Simulation summary

Compound & Space group & Functional & Result \\
\hline
LaCrO4Br & C2/m & HSE & computed band gap 1.8 eV \\
TbPdSb$_{2}$ & P4/nmm & r²SCAN & colour CIELAB (L*) 73; colour CIELAB (a*) 13; colour CIELAB (b*) -1; colour CIELAB (C*) 13 \\
PtAu$_{4}$Zn$_{5}$ & P4/mmm & r²SCAN & resistivity times mean free path along worst axis 10.9 ×10⁻¹⁶ Ω m² \\
RbCu2CrS4 & Ama2 & r²SCAN & electrons per atom (filled shells, Rb 4p) 6.0; band centre from the Fermi level (filled shells, Rb 4p) -11.10 eV; electrons per atom (filled shells, Cu 3d) 9.6; band centre from the Fermi level (filled shells, Cu 3d) -2.69 eV; electrons per atom (filled shells, Cr 3d) 5.0; band centre from the Fermi level (filled shells, Cr 3d) -3.06 eV \\
Hf$_{5}$Ru$_{4}$Al & P4/mmm & r²SCAN & volume 17 Å³/atom \\
NbI3BrCl & P-1 & r2SCAN+rVV10 & nearest neighbours (Nb–Cl) 2.33 Å; nearest neighbours (Nb–Br) 2.47 Å; nearest neighbours (Nb–I) 2.65 Å \\
ordered Rb$_{1.5}$Li$_{1.5}$Sb & R$\bar{3}$m & r2SCAN+rVV10 & nearest neighbours (Li–Sb) 2.68 Å; nearest neighbours (Rb–Sb) 3.65 Å; nearest neighbours (Rb–Rb) 4.04 Å \\
NiCrTe$_{4}$ & C2/m & r2SCAN+rVV10 & elastic constant (C46) 0.2 GPa \\
Co$_{2}$RhSe$_{4}$ & P$\bar{1}$ & r²SCAN & states at the Fermi level per eV per atom of its element (Co 3d) 0.61; states at the Fermi level per eV per atom of its element (Rh 4d) 0.21; states at the Fermi level per eV per atom of its element (Se 4p) 0.22 \\
Ca2Y2Pt3 & R-3m & r²SCAN & wavelength (dip in reflectance) 660 nm; reflectance (dip in reflectance) 47 % \\
Mg$_{2}$Cu$_{5}$Ga$_{4}$ & Fmmm & r²SCAN & plasma frequency 5.15 eV; rms Fermi velocity 7.60 ×10⁵ m/s; resistivity times mean free path 15.0 ×10⁻¹⁶ Ω m²; lowest plasma frequency 4.54 eV; highest plasma frequency 6.10 eV; resistivity times mean free path along best axis 10.2 ×10⁻¹⁶ Ω m² \\
Ti$_{5}$Ta$_{2}$Al$_{2}$ & C2/m & r²SCAN & states at the Fermi level per eV per atom of its element (Ti 3d) 0.83; states at the Fermi level per eV per atom of its element (Ta 5d) 0.59; states at the Fermi level per eV per atom of its element (Al 3p) 0.30 \\
CrPd$_{2}$Pt & P4/mmm & r²SCAN & largest spin moment within a sphere 3.37 μB \\
Li$_{5}$CoCl$_{8}$ & Cmmm & r2SCAN+SOC & valence spin splitting 0.00 meV; valence spin splitting coefficient α 0.00 eV Å; conduction spin splitting 0.00 meV; conduction spin splitting coefficient α 0.00 eV Å \\
GdFe(CN)6·4H2O & Cmcm & r2SCAN+rVV10 shifted to the HSE06 gap & refractive index at long wavelengths 1.66; electronic permittivity 2.76; refractive index at 589 nm 1.69; birefringence at long wavelengths 0.018; birefringence at 589 nm 0.023; Abbe number 30 \\
La$_{2}$TiN$_{3}$ & C2/c & r²SCAN & electrons per atom (filled shells, La 5d) 1.5; band centre from the Fermi level (filled shells, La 5d) -3.34 eV; electrons per atom (filled shells, La 4f) 0.2; band centre from the Fermi level (filled shells, La 4f) -3.08 eV; electrons per atom (filled shells, Ti 3d) 2.3; band centre from the Fermi level (filled shells, Ti 3d) -3.97 eV \\